First-principles data

- the reaction CH3CH(CH3)OH* → CH3C(CH3)OH* + H* on Ru(0001) precovered with 1.9 (EtCp) per nm², 1.59 nm² cell: harmonic transition-state theory on RPBE//rev-vdW-DF2 (remark: may be too fast, as any rise to the separated fragments isn't counted; the reactant is unbound in this method, so this means little) log10 k_fwd (s⁻¹) at 200 °C -2.0, log10 k_fwd (s⁻¹) at 300 °C 0.4, log10 k_fwd (s⁻¹) at 400 °C 2.2
- loss of one H atom from adsorbed CH3 to the Mo(110) surface, leaving CH2* and H*: harmonic transition-state theory on optB88-vdW//rev-vdW-DF2 (remark: the same calculation in rev-vdW-DF2 missed its lab check on barriers) log10 k_fwd (s⁻¹) at 200 °C 7.1, log10 k_fwd (s⁻¹) at 300 °C 8.2, log10 k_fwd (s⁻¹) at 400 °C 8.9, base-10 logarithm of the per-site reverse rate constant in s⁻¹ at 300 °C and unit coverages 4.6